Relaxed structures from a DFT study of interstitial Ni at the As core of the Frank partial of vacancy type in GaAs (F-43m)

They can include metastable forms and reference structures, such as a clean host or a free molecule. Learned potentials proposed many of the starting structures, and made any amorphous part.

The defect in the dipole's cell (As308Ga308Ni, charge +1, net moment 1 μB), relaxed in r2SCAN:
617
Lattice="21.3215 -21.2769 -1.8854 20.0624 21.2769 1.9412 0 0 16.0337" pbc="T T T"
As 24.013 -11.886 0.043
Ga 26.347 -11.069 0.009
As 26.323 -8.604 0.028
Ga 28.558 -7.606 0.01
As 33.078 -7.389 0.049
Ga 7.861 -6.685 0.042
As 21.715 -5.317 0.05
As 28.519 -5.198 0.027
Ga 24.018 -4.556 0.04
As 7.897 -4.219 0.032
Ga 30.552 -3.857 0.047
Ga 10.262 -3.698 -0.043
Ga 3.347 -2.995 0.035
As 24.097 -2.12 0.037
Ga 29.528 -1.685 0.043
Ga 26.357 -1.228 0.022
As 19.114 -18.341 0.092
Ga 21.5 -17.582 0.095
As 21.607 -15.121 0.069
Ga 23.971 -14.35 0.052
Ga 16.958 -14.105 0.076
As 17.018 -11.641 0.068
Ga 19.366 -10.955 0.063
Ga 12.438 -10.426 0.076
As 19.393 -8.504 0.059
As 12.453 -7.972 0.086
Ga 21.718 -7.764 0.05
Ga 14.82 -7.409 0.056
Ga 35.289 -6.22 0.061
As 14.848 -4.973 0.054
Ga 17.194 -4.342 0.061
As 35.287 -3.703 0.057
Ga 37.648 -2.836 0.059
As 17.238 -1.918 0.078
Ga 19.556 -1.178 0.062
Ga 12.615 -0.745 0.07
As 3.481 -0.515 0.054
As 37.715 -0.343 0.05
Ga 10.871 3.336 0.346
As 12.638 1.602 0.888
Ga 9.463 7.664 1.774
As 7.416 6.146 1.942
As 14.095 7.713 1.922
As 9.558 10.116 1.907
Ga 11.719 11.41 1.93
Ga 27.489 -14.31 2.029
As 27.511 -11.802 2.041
Ga 29.702 -10.584 2.043
As 29.772 -8.125 2.048
Ga 25.175 -7.786 2.037
As 25.161 -5.331 2.041
Ga 27.414 -4.386 2.032
As 4.491 -3.877 2.037
Ga 6.873 -3.237 2.049
As 27.715 -1.953 2.036
Ga 22.99 -1.259 2.046
As 34.068 -0.291 2.043
Ga 4.797 0.282 2.025
Ga 31.87 0.997 2.031
As 22.974 1.17 2.041
Ga 25.284 1.947 2.031
Ga 18.502 2.105 2.045
As 4.971 2.788 2.011
As 32.157 3.476 2.022
Ga 7.379 3.553 2.035
Ga 34.544 4.031 2.024
As 25.287 4.353 2.021
As 18.483 4.534 2.018
Ga 27.636 4.915 2.019
Ga 20.789 5.3 2.013
As 34.661 6.515 2.012
As 27.722 7.346 2.005
As 20.833 7.737 1.994
Ga 30.103 7.846 2.008
Ga 23.152 8.465 1.997
Ga 16.343 8.611 1.981
As 30.131 10.301 1.998
As 23.187 10.906 1.984
As 16.334 11.053 1.962
Ga 25.528 11.576 1.989
Ga 18.635 11.873 1.974
As 25.558 14.021 1.978
As 18.648 14.327 1.96
Ga 20.984 15.093 1.969
As 21.042 17.551 1.961
As 22.687 -18.415 2.102
Ga 17.945 -17.489 2.094
As 25.142 -15.159 2.064
As 18.078 -15.012 2.079
Ga 20.442 -14.281 2.074
As 20.506 -11.818 2.065
As 13.56 -11.349 2.07
Ga 22.848 -11.057 2.051
Ga 15.914 -10.728 2.073
As 22.861 -8.597 2.051
As 15.934 -8.276 2.071
As 8.962 -7.596 2.054
Ga 18.282 -7.632 2.065
Ga 11.312 -6.999 2.061
Ga 31.9 -6.739 2.057
As 18.298 -5.192 2.067
As 11.32 -4.512 2.064
Ga 20.615 -4.463 2.057
As 31.889 -4.236 2.052
Ga 13.724 -4.142 2.058
Ga 34.06 -2.909 2.054
As 20.681 -2.024 2.057
As 13.693 -1.733 2.066
Ga 16.074 -1.08 2.059
As 7.132 -0.74 2.056
Ga 38.953 0.458 2.054
As 16.223 1.321 2.069
Ga 13.915 5.315 2.093
As 11.492 4.786 2.417
As 12.685 1.547 3.377
As 10.811 6.944 3.644
Ga 12.887 8.312 3.907
As 12.907 10.746 3.933
As 15.158 14.271 3.949
Ga 26.306 -11.056 4.05
As 12.457 -7.957 4.042
Ga 28.523 -7.572 4.046
As 28.502 -5.175 4.049
Ga 3.349 -2.981 4.03
Ga 29.526 -1.687 4.022
Ga 19.548 -1.166 4.045
Ga 26.354 -1.233 4.048
As 3.492 -0.496 4.004
Ga 1.159 0.389 3.997
As 30.53 0.503 4.04
Ga 35.361 0.524 4.039
As 26.385 1.147 4.046
Ga 21.84 2.015 4.042
Ga 15.02 2.154 3.995
As 35.623 3.052 4.032
Ga 3.754 3.641 3.996
As 28.728 4.112 4.043
As 21.884 4.448 4.026
As 15.12 4.547 4.046
Ga 31.119 4.472 4.038
Ga 24.199 5.183 4.037
Ga 17.399 5.364 4.033
As 31.216 6.927 4.017
Ga 33.582 7.47 4.02
As 24.261 7.611 4.004
As 17.438 7.793 3.997
Ga 26.606 8.257 3.989
Ga 19.737 8.586 4.006
As 26.645 10.689 3.987
As 19.759 11.031 3.983
Ga 29.021 11.222 4
Ga 15.149 11.796 3.959
Ga 22.083 11.782 3.988
As 22.12 14.236 3.976
Ga 24.472 14.932 3.987
Ga 17.477 15.137 3.96
As 17.506 17.605 3.951
Ga 19.874 18.395 3.96
As 19.967 20.871 3.951
As 19.114 -18.342 4.101
Ga 21.501 -17.586 4.105
As 21.597 -15.124 4.084
Ga 23.953 -14.351 4.072
Ga 16.961 -14.111 4.083
As 23.989 -11.887 4.066
As 17.023 -11.646 4.074
Ga 19.373 -10.958 4.073
Ga 12.446 -10.412 4.058
As 26.302 -8.594 4.051
As 19.397 -8.506 4.069
Ga 21.723 -7.768 4.061
Ga 14.819 -7.383 4.078
As 33.084 -7.439 4.05
Ga 7.864 -6.675 4.063
Ga 35.285 -6.242 4.063
As 21.718 -5.32 4.06
As 14.838 -4.941 4.085
Ga 24.023 -4.562 4.052
Ga 17.188 -4.327 4.067
As 7.901 -4.205 4.07
Ga 30.55 -3.859 4.052
As 35.284 -3.719 4.053
Ga 37.642 -2.843 4.065
As 24.094 -2.125 4.054
As 17.23 -1.901 4.053
Ga 12.672 -0.784 4.1
As 37.71 -0.348 4.055
Ga 8.239 0.08 4.144
As 19.533 1.267 4.078
As 8.541 2.589 4.054
Ga 10.263 -3.674 4.168
Ga 10.978 3.209 4.21
As 10.337 -1.248 4.803
Ga 28.603 1.823 4.8
Ga 9.554 7.342 5.787
As 9.618 9.897 5.846
As 7.357 6.133 5.907
As 13.978 7.55 5.945
Ga 11.699 11.344 5.932
Ga 27.493 -14.325 6.046
As 27.521 -11.819 6.047
Ga 29.745 -10.663 5.982
As 29.792 -8.182 6.017
Ga 31.899 -6.753 6.043
As 31.891 -4.242 6.049
As 4.468 -3.871 6.04
As 34.126 -0.323 6.05
Ga 4.661 0.32 6.028
Ga 31.929 0.875 6.04
As 22.924 1.162 6.044
Ga 25.206 1.909 6.037
As 4.948 2.802 6
As 32.155 3.412 6.03
Ga 7.361 3.588 6.021
Ga 34.53 4.022 6.035
As 25.32 4.337 6.027
Ga 27.657 5.051 6.024
Ga 20.787 5.29 6.036
As 34.662 6.506 6.026
As 27.709 7.446 6.012
As 20.846 7.73 6.008
Ga 30.108 7.867 6.015
Ga 16.242 8.532 5.985
Ga 23.162 8.469 6.009
As 30.14 10.317 6.007
As 23.195 10.908 5.992
As 16.292 10.993 5.967
Ga 25.54 11.561 5.999
Ga 18.602 11.846 5.979
As 25.567 14.012 5.992
As 18.632 14.308 5.967
Ga 20.974 15.086 5.975
As 21.041 17.549 5.964
As 22.693 -18.413 6.114
Ga 17.945 -17.486 6.102
As 25.144 -15.163 6.077
As 18.08 -15.009 6.092
Ga 20.446 -14.28 6.093
As 20.506 -11.817 6.083
As 13.55 -11.327 6.075
Ga 22.848 -11.056 6.08
Ga 15.912 -10.739 6.076
As 22.86 -8.597 6.07
As 15.935 -8.293 6.07
Ga 25.173 -7.785 6.066
As 8.982 -7.602 6.061
Ga 18.278 -7.632 6.071
Ga 11.364 -7.115 6.072
As 25.161 -5.33 6.061
As 18.29 -5.192 6.07
As 11.41 -4.684 6.075
Ga 20.606 -4.465 6.061
Ga 27.412 -4.38 6.058
Ga 13.737 -4.011 6.083
Ga 6.832 -3.196 6.062
Ga 34.075 -2.93 6.056
As 20.645 -2.027 6.061
As 27.731 -1.949 6.051
As 13.839 -1.555 6.11
Ga 22.96 -1.267 6.052
Ga 16.188 -1.02 6.071
As 6.917 -0.662 6.079
Ga 38.961 0.456 6.06
As 16.02 1.387 6.109
Ga 18.363 2.119 6.067
As 18.478 4.544 6.057
Ga 13.88 5.105 6.062
As 12.1 3.441 6.338
As 10.374 -1.212 7.331
Ga 28.602 1.824 7.273
As 10.706 6.857 7.835
Ga 12.816 8.227 7.947
As 12.888 10.689 7.938
Ga 28.565 -7.622 8.046
As 28.525 -5.21 8.047
As 7.915 -4.202 8.041
Ga 10.275 -3.644 7.976
Ga 3.353 -2.975 8.044
Ga 29.527 -1.688 8.047
Ga 26.35 -1.226 8.041
Ga 8.327 0.179 7.953
Ga 1.161 0.392 8.033
As 30.528 0.504 8.039
As 26.383 1.154 8.032
As 19.542 1.263 8.042
Ga 21.846 2.013 8.05
As 8.585 2.792 8.031
As 35.625 3.05 8.039
Ga 3.766 3.639 8.004
As 28.727 4.118 8.011
As 21.892 4.446 8.041
Ga 31.12 4.473 8.017
Ga 24.204 5.182 8.017
As 31.216 6.929 8.017
Ga 33.578 7.485 8.023
As 24.265 7.61 8.015
As 17.416 7.792 7.998
Ga 26.609 8.255 8.034
Ga 19.722 8.584 8
As 26.645 10.686 8.013
As 19.757 11.029 7.981
Ga 29.019 11.221 8.01
Ga 15.124 11.778 7.96
Ga 22.082 11.781 7.991
As 22.116 14.235 7.981
As 15.15 14.262 7.956
Ga 24.465 14.936 7.987
Ga 17.472 15.134 7.967
As 17.508 17.604 7.958
Ga 19.88 18.398 7.966
As 19.993 20.876 7.957
As 19.116 -18.337 8.108
Ga 21.504 -17.581 8.113
As 21.616 -15.12 8.099
Ga 23.983 -14.351 8.1
Ga 16.959 -14.105 8.094
As 24.017 -11.888 8.084
As 17.019 -11.64 8.085
Ga 26.352 -11.076 8.084
Ga 19.367 -10.954 8.083
Ga 12.439 -10.422 8.091
As 26.325 -8.61 8.067
As 19.392 -8.502 8.077
As 12.454 -7.966 8.1
Ga 21.716 -7.763 8.072
Ga 14.82 -7.4 8.066
As 33.078 -7.415 8.051
Ga 7.869 -6.671 8.056
Ga 35.285 -6.231 8.07
As 21.711 -5.315 8.067
As 14.845 -4.964 8.059
Ga 24.014 -4.555 8.06
Ga 17.188 -4.325 8.074
Ga 30.553 -3.86 8.05
As 35.286 -3.711 8.068
Ga 37.645 -2.839 8.073
As 24.09 -2.118 8.054
As 17.227 -1.9 8.093
Ga 19.545 -1.17 8.078
Ga 12.688 -0.609 8.093
As 3.493 -0.49 8.054
As 37.713 -0.346 8.066
Ga 35.363 0.524 8.061
Ga 10.716 4.34 8.132
As 15.091 4.543 8.109
Ga 17.37 5.362 8.073
Ga 14.927 2.137 8.221
As 12.576 1.722 8.879
Ga 9.443 7.56 9.78
As 7.367 6.139 9.94
As 9.581 10.022 9.908
Ga 11.72 11.377 9.934
Ga 27.415 -4.386 10.045
As 4.501 -3.866 10.043
Ga 6.886 -3.211 10.04
As 27.717 -1.953 10.045
As 7.159 -0.702 10.018
Ga 4.806 0.286 10.032
Ga 31.871 0.998 10.046
Ga 25.282 1.948 10.048
As 4.963 2.788 10.021
As 32.158 3.476 10.037
Ga 7.361 3.562 10.014
Ga 34.545 4.031 10.04
As 25.286 4.353 10.038
Ga 27.636 4.915 10.036
Ga 20.794 5.301 10.048
As 34.663 6.515 10.029
As 27.724 7.346 10.022
As 14.024 7.686 9.989
As 20.835 7.738 10.009
Ga 30.106 7.846 10.024
Ga 23.154 8.469 10.013
Ga 16.292 8.604 9.994
As 30.134 10.301 10.015
As 23.191 10.911 9.999
As 16.321 11.046 9.966
Ga 25.533 11.583 10.004
Ga 18.628 11.869 9.979
As 25.567 14.029 9.992
As 18.646 14.325 9.973
Ga 20.985 15.097 9.982
As 21.046 17.557 9.975
As 22.691 -18.416 10.12
Ga 17.947 -17.488 10.112
As 25.183 -15.172 10.109
As 18.08 -15.011 10.098
Ga 27.56 -14.353 10.086
Ga 20.444 -14.281 10.098
As 20.505 -11.818 10.087
As 27.572 -11.836 10.096
As 13.559 -11.349 10.084
Ga 22.847 -11.055 10.081
Ga 15.911 -10.725 10.087
Ga 29.798 -10.651 10.087
As 22.861 -8.596 10.073
As 15.931 -8.272 10.083
As 29.8 -8.167 10.063
Ga 25.175 -7.783 10.065
As 8.964 -7.596 10.066
Ga 18.278 -7.627 10.08
Ga 11.312 -6.993 10.073
Ga 31.9 -6.734 10.056
As 25.161 -5.329 10.06
As 18.293 -5.186 10.079
As 11.324 -4.509 10.074
Ga 20.609 -4.459 10.073
As 31.89 -4.229 10.053
Ga 13.731 -4.141 10.069
Ga 34.062 -2.904 10.063
As 20.674 -2.019 10.072
As 13.696 -1.744 10.067
Ga 22.984 -1.255 10.062
Ga 16.066 -1.071 10.09
As 34.069 -0.288 10.057
Ga 38.956 0.463 10.066
As 22.971 1.173 10.056
As 16.234 1.327 10.094
Ga 18.506 2.102 10.071
As 18.492 4.532 10.071
Ga 13.963 5.281 10.128
As 11.568 4.728 10.503
As 12.755 1.444 11.399
As 10.762 6.845 11.689
Ga 28.538 -7.579 12.047
Ga 3.348 -2.994 12.037
Ga 29.53 -1.687 12.034
As 3.486 -0.516 12
Ga 1.161 0.389 12.009
Ga 15.03 2.134 12.03
As 8.526 2.516 12.028
As 35.624 3.054 12.049
Ga 3.763 3.625 12.017
As 31.216 6.927 12.034
Ga 33.582 7.47 12.035
As 24.264 7.611 12.018
As 17.421 7.793 12.002
Ga 26.608 8.258 12.004
Ga 12.836 8.409 11.961
Ga 19.728 8.584 12.012
As 26.645 10.69 12.002
As 12.935 10.838 11.957
As 19.754 11.032 11.992
Ga 29.021 11.223 12.014
Ga 15.173 11.838 11.961
Ga 22.081 11.784 11.999
As 22.123 14.24 11.989
As 15.172 14.304 11.963
Ga 24.476 14.94 11.997
Ga 17.489 15.153 11.973
As 17.513 17.617 11.966
Ga 19.879 18.401 11.973
As 19.97 20.876 11.963
As 19.118 -18.339 12.12
Ga 21.507 -17.587 12.125
As 21.608 -15.125 12.103
Ga 23.97 -14.355 12.096
Ga 16.956 -14.11 12.099
As 24.005 -11.89 12.084
As 17.017 -11.644 12.09
Ga 26.333 -11.071 12.073
Ga 19.366 -10.955 12.088
Ga 12.444 -10.415 12.073
As 26.315 -8.603 12.067
As 19.392 -8.504 12.083
As 12.455 -7.962 12.054
Ga 21.718 -7.764 12.076
Ga 14.819 -7.39 12.095
As 33.113 -7.317 12.067
Ga 7.858 -6.68 12.07
Ga 35.317 -6.182 12.079
As 21.716 -5.317 12.074
As 28.509 -5.18 12.054
As 14.839 -4.95 12.098
Ga 24.02 -4.556 12.065
Ga 17.187 -4.332 12.086
As 7.894 -4.212 12.067
Ga 30.555 -3.859 12.06
As 35.297 -3.68 12.069
Ga 37.656 -2.822 12.081
As 24.097 -2.12 12.067
As 17.23 -1.908 12.074
Ga 19.548 -1.171 12.068
Ga 26.36 -1.233 12.062
Ga 12.68 -0.848 12.127
As 37.718 -0.334 12.071
Ga 8.22 0.03 12.143
As 30.532 0.504 12.056
Ga 35.364 0.528 12.054
As 26.387 1.147 12.06
As 19.542 1.261 12.099
Ga 21.847 2.013 12.063
Ga 10.998 2.973 12.139
As 28.73 4.112 12.059
As 21.893 4.446 12.053
As 15.081 4.53 12.129
Ga 31.121 4.472 12.054
Ga 24.206 5.183 12.059
Ga 17.372 5.359 12.076
Ga 10.26 -3.697 12.179
As 10.33 -1.28 12.818
Ga 28.604 1.823 12.816
Ni 11.102 8.079 13.786
Ga 9.842 6.048 13.898
As 9.821 9.985 13.894
As 27.583 -11.843 14.04
Ga 29.815 -10.646 13.958
As 29.799 -8.161 14.026
Ga 4.622 0.253 14.045
As 4.916 2.714 14.024
Ga 7.32 3.41 14.027
As 32.155 3.413 14.047
As 25.328 4.335 14.044
Ga 27.662 5.051 14.041
As 7.385 5.891 13.967
As 34.659 6.507 14.042
As 27.708 7.446 14.028
As 13.995 7.637 13.972
As 20.844 7.729 14.015
Ga 30.107 7.867 14.031
Ga 23.161 8.468 14.02
Ga 16.28 8.591 13.993
As 30.138 10.317 14.023
As 23.188 10.907 14.007
As 16.304 11.041 13.983
Ga 11.73 11.518 13.954
Ga 25.534 11.559 14.013
Ga 18.616 11.861 13.993
As 25.561 14.01 14.005
As 18.64 14.321 13.983
Ga 20.979 15.089 13.989
As 21.041 17.549 13.978
As 22.698 -18.418 14.135
Ga 17.944 -17.486 14.12
As 25.181 -15.174 14.086
As 18.076 -15.009 14.106
Ga 27.559 -14.368 14.076
Ga 20.44 -14.28 14.102
As 20.502 -11.816 14.092
As 13.548 -11.328 14.092
Ga 22.842 -11.053 14.083
Ga 15.909 -10.74 14.094
As 22.86 -8.593 14.08
As 15.933 -8.294 14.089
Ga 25.174 -7.778 14.068
As 8.974 -7.606 14.075
Ga 18.277 -7.636 14.088
Ga 11.36 -7.135 14.087
Ga 31.896 -6.722 14.07
As 25.162 -5.324 14.069
As 18.292 -5.198 14.086
As 11.408 -4.71 14.087
Ga 20.608 -4.468 14.079
Ga 27.416 -4.379 14.064
As 31.886 -4.215 14.074
Ga 13.739 -4.05 14.106
As 4.452 -3.891 14.056
Ga 6.817 -3.242 14.067
Ga 34.077 -2.918 14.078
As 20.653 -2.031 14.078
As 27.739 -1.949 14.063
As 13.839 -1.597 14.138
Ga 22.967 -1.268 14.069
Ga 16.189 -1.049 14.099
As 6.882 -0.728 14.069
As 34.13 -0.316 14.068
Ga 38.966 0.461 14.079
Ga 31.93 0.877 14.057
As 22.931 1.16 14.064
As 16.037 1.359 14.125
Ga 25.212 1.907 14.055
Ga 18.379 2.111 14.088
Ga 34.53 4.022 14.052
As 18.475 4.537 14.08
Ga 13.795 5.215 14.087
Ga 20.787 5.29 14.056
As 11.484 4.205 14.182
As 10.316 -1.272 15.342
Ga 28.604 1.826 15.289
As 10.853 7.122 15.925
Ga 8.225 0.038 15.995
Ga 3.775 3.624 16.024
As 28.729 4.119 16.029
Ga 31.121 4.474 16.035
Ga 24.21 5.181 16.031
As 31.214 6.929 16.035
Ga 33.576 7.485 16.04
As 24.261 7.609 16.03
As 17.425 7.794 16.001
Ga 26.605 8.253 16.05
Ga 12.901 8.452 15.965
Ga 19.732 8.578 16.01
As 26.64 10.684 16.029
As 12.948 10.865 15.958
As 19.751 11.026 16.001
Ga 29.013 11.218 16.026
Ga 22.076 11.774 16.009
Ga 15.18 11.857 15.995
As 22.108 14.227 15.998
As 15.178 14.32 15.977
Ga 24.455 14.921 16.004
Ga 17.495 15.162 15.986
As 17.52 17.626 15.975
Ga 19.89 18.406 15.983
As 19.999 20.881 15.973
Ga 1.158 0.387 16.055
As 30.529 0.506 16.056
Ga 35.364 0.525 16.081
As 26.388 1.152 16.05
As 19.549 1.254 16.062
Ga 21.853 2.01 16.068
As 8.498 2.551 16.088
As 35.624 3.051 16.056
As 21.9 4.443 16.053
As 15.005 4.552 16.094
Ga 17.325 5.363 16.064
Ga 14.983 2.16 16.209
